With ωB97X-D3(BJ), we obtain for an intermediate complex in the gas-phase conversion of In(CH3)3 and Si2Cl6 into In(SiCl3)(CH3)2 and SiCl3CH3 (singlet, whose only reacting bonds are the old Si-Si and the new Si-C) an interatomic distance R(In-C) for the bond cleaved during the reaction of 2.86 Å, an In-C Mayer bond order (bond broken by the reaction) of 0.18, an interatomic distance for the Si–Si bond that undergoes cleavage of 2.42 Å, a Mayer bond order of the Si-Si bond cleaved in the reaction of 0.79, an indium–silicon distance for the bond that the reaction forms of 3.66 Å and a Mayer bond order (MBO) of the In–Si bond created during the reaction of 0.00.
Calculations on the activated complex in the gas-phase protolytic reaction In(CH3)3 + (CH3)3CNH2 → In((CH3)3CNH)(CH3)2 + CH4 (singlet-state reaction) with ωB97X-D3(BJ) yield a d(In–C) of the breaking bond of 2.46 Å, a breaking-bond In-C MBO of 0.50, a d(H–N) of the breaking bond of 1.33 Å, a breaking-bond H-N MBO of 0.38, a length of the forming In–N bond of 2.19 Å and a forming-bond In-N Mayer BO of 0.50.